Formula, Space group, Case, experimental value, Functional, Remark, Result
BaCaTi₂O₆, P4/mmm, -, -, PBE, doubtful, hole effective mass (harmonic mean over directions) 1.762 m_0
brookite titanium(IV) oxide, -, -, "TiO2 (anatase, I41/amd): hole mass 0.8 m_e (298 K)", PBEsol, -, hole effective mass (harmonic mean over directions) 1.452 m_0
rutile-type CaBr2, P42/mnm, -, -, rSCAN, -, hole effective mass (harmonic mean over directions) 1.595 m_0
spinel cadmium aluminum oxide, -, -, -, LDA, doubtful, hole effective mass (harmonic mean over directions) 0.708 m_0
ZrTiN2Cl2, Pmm2, -, -, WC, doubtful, hole effective mass (harmonic mean over directions) 0.459 m_0
InAl₂P₂As, Imm2, -, -, r²SCAN, doubtful, hole effective mass (harmonic mean over directions) 0.537 m_0
KNaSbNbO₆, F4̄3m, -1.5% biaxial strain in the (110) plane, -, mBJ, doubtful, hole effective mass (harmonic mean over directions) 1.775 m_0
Zr₄TiO₁₀, R3̄m, -, -, PBEsol, -, hole effective mass (harmonic mean over directions) 0.854 m_0
Sn₂WSiO₈, R3m, at 2 GPa, -, r²SCAN, -, hole effective mass (harmonic mean over directions) 3.005 m_0
BaSrHfZrO₆, Pmmm, +1% uniaxial strain along [001], -, r²SCAN, doubtful, hole effective mass (harmonic mean over directions) 1.299 m_0
AuCNS, P6₃mc, -, -, PBEsol, -, hole effective mass (harmonic mean over directions) 0.581 m_0
BiSb₃Te₆, -, "free-standing 2D crystal, +3% biaxial strain in its plane", -, LDA, -, hole effective mass (harmonic mean over directions) 0.560 m_0
HgZn₃S₄, P3m1, +1.5% biaxial strain in the (0001) plane, -, mBJ, -, hole effective mass (harmonic mean over directions) 0.700 m_0
GaAlP₂, R3m, +3% uniaxial strain along [1-100], -, GLLB-SC, -, hole effective mass (harmonic mean over directions) 0.300 m_0
PbAl₂HfO₆, P4/mmm, -, -, LAK, doubtful, hole effective mass (harmonic mean over directions) 0.533 m_0
SnGeO₄, I4₁md, +1.5% biaxial strain in the (001) plane, -, revPBE+D3, -, hole effective mass (harmonic mean over directions) 1.503 m_0; strain energy per atom 3.944 meV/atom; mean biaxial stress (tension positive) 3.566 GPa
h-boron nitride, -, +1% biaxial strain in the (0001) plane, -, LDA, doubtful, hole effective mass (harmonic mean over directions) 0.914 m_0
YLuAl₂O₆, I4̄2m, on the lattice of LaLuAl2O6, -, r²SCAN, doubtful, hole effective mass (harmonic mean over directions) 1.110 m_0
W3MoS2Se6, P3m1, -1.6% biaxial strain in the (0001) plane, -, GFN1-xTB (tight binding), doubtful, hole effective mass (harmonic mean over directions) 1.225 m_0
MgZn3O4, Pm, +4.5% shear strain between [100] and [001], -, LDA, -, hole effective mass (harmonic mean over directions) 0.611 m_0; strain energy per atom 2.823 meV/atom; τ 1.740 GPa
cubic calcium titanium trioxide, Pm3̄m, at 1.5 GPa, -, PBE, doubtful, hole effective mass (harmonic mean over directions) 1.147 m_0
CdZnSSe, Pmm2, at 0.5 GPa, -, LDA (VWN), -, hole effective mass (harmonic mean over directions) 0.213 m_0
YInB₂N₄, Cm, -, -, PBE, doubtful, hole effective mass (harmonic mean over directions) 1.268 m_0
GaAlO3, P21, +0.75% uniaxial strain along [100], -, PBEsol, doubtful, hole effective mass (harmonic mean over directions) 4.029 m_0